Calculations on a zirconium-on-aluminum substitution paired with a zinc-on-aluminum substitution in alpha-Al2O3 [R-3c] (charge -1, spin 1/2, about C1 symmetry) with PBEsol on HSE06 geometries yield a combined contribution of all aluminum atoms to the net spin magnetisation of 0.04 electrons, a combined contribution of all oxygen atoms to the net spin magnetisation of 0.29 electrons, a combined contribution of all zinc atoms to the net spin magnetisation of 0.01 electrons and a combined contribution of all zirconium atoms to the net spin magnetisation of 0.66 electrons.
With HSE, we obtain for an yttrium-on-aluminum substitution paired with a calcium-on-aluminum substitution in 2H-AlN (charge +1, spin 1, about Cs symmetry) a combined contribution of all aluminum atoms to the net spin magnetisation of -0.01 electrons, a combined contribution of all calcium atoms to the net spin magnetisation of 0.10 electrons, a combined contribution of all nitrogen atoms to the net spin magnetisation of 1.91 electrons and a combined contribution of all yttrium atoms to the net spin magnetisation of 0.00 electrons.